Calculated properties

Crystal, Symmetry, Functional, "Relative permittivity εr (electronic contribution, averaged over directions)", Static refractive index n(0) averaged over directions
F8HgSb2, C2/m, AK13, 2.681, 1.637
AlLaSSe, Pm, GGA-PBEsol, 13.65, 3.694